Computed values

CsO₁₂Se₂Ta₃ (P-3m1), structure from r2SCAN relaxation by G₀W₀@r2SCAN → calculated band gap 4.73 eV
barium manganite (BaMnO₃) (P6₃mc) by r2SCAN0 → calculated band gap 5.09 eV
rhombohedral CsGeCl3 (R3m), on the r2SCAN+rVV10 structure by LC-ωPBE → calculated band gap 6.98 eV
Bi₄Ce₃Pd₃ (I-43d) by B3LYP → calculated band gap 0.00 eV